We ran PBEsol on Ba3CaN2O (space group P4/mmm) and found that its volume is 23.7 Å3/atom.
When ZnAu2Sn (space group #225) is calculated with mBEEF, the volume is 18.4 Å3/atom.
When Ta2TiSnS8 (space group #2) is calculated with HSE06+D3(BJ), the calculated bandgap is 0.00 eV.
We ran MGGAC on HgSe (space group #154) (ε_[1-100] = -2.25%, uniaxial) and found that its calculated bandgap is 1.89 eV. In the lab, unstrained HgSe (F-43m) shows a band gap of 0.0 eV (zero-gap material).